When threefold-coordinated N adjacent to Nb in 2 nm HfO₂ on 1.6 nm SiO₂ is calculated with VASP (PBEsol, Makov-Payne), the log10 of the threshold drift in mV is -0.676, the log10 of the gate leakage in A/cm² is -3.81 and the log10 of the telegraph noise in µV is 1.81.